1. RbLiFeTe$_2$ [I-4m2], kelvin: 600: PBEsol+DMFT at 600 K, paramagnetic paramagnetic bandgap E$_g$ calculated with DMFT 1.6 eV, max. long-lived local moment m$_z$ (DMFT, PM phase) 3.8 Bohr magnetons, maximum root-mean-square z component of the instantaneous local moment in DMFT 3.85 Bohr magnetons
2. Cu$_3$CrF$_{12}$ [R-3]: r²SCAN+U maximum local magnetic moment 2.10 Bohr magnetons, saturation magnetisation μ_0M_s 0.00 T
3. LiYS$_2$ [P4/mmm]: HSE formation energy -2.0 eV/atom
4. AgAuS [C2/c]: r²SCAN+rVV10 magnetic moment 0.0 μ_B/atom
5. K$_4$RhO$_4$ [I4/m], compare: mixture: RPBE against the same mixture RPBE formation energy with respect to the mixture of competing phases -123 meV per atom
6. La$_3$ONSe$_2$ [C2/m]: r²SCANh formation energy -2.6 eV/atom
7. BaCd$_2$Bi$_2$ [I4/mmm]: r²SCAN K$_0$ 36 GPa
8. CrSi2P2Cl2 [Cm]: r²SCAN FM stabilisation energy against the most favourable competing order -44 meV per magnetic atom
9. Cs$_6$Fe$_4$O$_7$Te$_2$ [P-3m1]: r²SCAN+rVV10 ρ 5.09 g/cc, E$_{coh}$ 4.18 eV/atom
10. CePt$_4$Al$_4$ [I4/m]: r²SCAN ρ 9.89 g/cc, formation energy ΔE$_{cp}$ relative to the most competing phases 128 meV per atom, E$_{coh}$ 5.57 eV/atom, total DOS at the Fermi energy 0.37 per eV per atom
11. AcCdInO$_4$ [P2$_1$/c]: r²SCAN formation energy -2.3 eV/atom
12. triclinic CoSeO3·H2O [P-1, #2]: r²SCAN+U maximum local magnetic moment 2.54 Bohr magnetons, saturation magnetisation μ_0M_s 0.00 T, FM stabilisation energy against the most favourable competing order -3 meV per magnetic atom